Q: What does r²SCAN give for an O atom (bonded to 4 In; 4.00 Å from the defect) at an O vacancy with one H 2.4 Å away (charge -1; as H on metal; the missing O was bonded to 2 In and 2 Zn; the metals nearest to the vacant site are In at 1.8 Å, Zn at 2.2 Å, In at 2.4 Å, Zn at 2.4 Å and Zn at 3.5 Å) in amorphous oxide of In and Zn in the atomic ratio 1:2 (remark: such values missed their lab check; a learned potential made the glass; it may ionize in a larger cell; metals trap two of the electrons, and in HSE06 such forms are almost never as stable as charge +1)?
A: The electric quadrupole coupling constant C_Q of the O-17 nucleus is 2.35 MHz and the EFG asymmetry parameter η is 0.54.

Q: What does r²SCAN with semicore states give for an O atom (bonded to 2 In and 1 Ga at 1.86 to 2.11 Å) in amorphous phase of In-Ga-Zn-O with 1:1:2 cation stoichiometry (quenched sample no. 7, free of defects) (remark: such values missed their lab check; a learned potential made the glass)?
A: The electric quadrupole coupling constant C_Q of the O-17 nucleus is 4.52 MHz.